| Formula | Space group | System | Functional | Bader charge of Cr [e] | Magnetic moment of Cr [μB] | Relaxation volume [Å³] | Shortest Cr-Si distance [Å] | Shortest Cr-Ni distance [Å] |
|---|---|---|---|---|---|---|---|---|
| Ni2Si (nickel silicide) | Pnma | Cr dopant on a Ni site, most favorable crystallographically distinct site | r²SCAN | 0.79 | 2.74 | 4.4 | 2.45 | 2.54 |